Calculated properties

With hybrid DFT (HSE06), we obtain for the C_Si-Va_O complex in low quartz (silica) (charge +1, spin 1/2, about C1 symmetry, nucleus: O with 2 Si at 1.61 to 1.62 Å, 1.62 Å from the atom with the most spin) (remark: this charge is never the stable one) an isotropic ¹⁷O HFCC of -49.5 MHz, an anisotropic ¹⁷O hyperfine coupling constant b (A∥ = a + 2b) of -12.9 MHz, a ¹⁷O quadrupolar coupling constant CQ of -5.20 MHz, a quadrupolar asymmetry parameter ηQ of 0.39, a spin density integrated over the atom's Voronoi cell of 0.077 electrons and a s-orbital spin population in the atom's PAW sphere of 0.006 electrons.